Simulation summary

compound, method, molar activation entropy from infinitely separated reactants along the singlet reaction path at 1 bar and 298 K [J/(mol K)], "ΔZPE‡ (singlet, relative to separated reactants) [kJ mol⁻¹]"
the gas-phase protolysis Ta(CH3)3Cl2 + HCOOH → Ta(HCOO)(CH3)3Cl + HCl, ωB97X-D3(BJ), -184.3, -6.1
the gas-phase protolysis Al(CH3CH(CH3)O)(CH3)(OH) + H2O → Al(CH3CH(CH3)O)(OH)2 + CH4, ωB97X-D3(BJ), -157.2, -0.4
"SiCl(CH3)3 + SiHCl → CH3Si(CH3)2SiHCl2 (insertion, gas phase)", ωB97X-D3(BJ), -169.6, 7.0
gas-phase ligand exchange between SiHCl3 and BBr3 to form SiHBrCl2 and BBr2Cl, ωB97X-D3(BJ), -173.5, 1.6